First-principles data

Compound; Theory; Remark; Harmonic Gibbs free energy of adsorption at 10 Pa and 200 °C [eV]; Harmonic Gibbs free energy of adsorption at 10 Pa and 300 °C [eV]; Harmonic Gibbs free energy of adsorption at 10 Pa and 400 °C [eV]
adsorbed MoOI3 on Mo(110); RPBE//rev-vdW-DF2; "the same calculation in rev-vdW-DF2 missed its lab check on binding energies; some starts fell apart, so it may be short-lived"; -3.03; -2.72; -2.41